Calculations on a neutral Mg vacancy (next to 2 Cu, 2 La and 8 Mg) in Mg4LaCu (P-62m) (54-atom cell) with r2SCAN meta-GGA yield an average outward breathing displacement of the defect's nearest neighbours of -0.021 Å and a largest displacement of a host atom of 0.241 Å.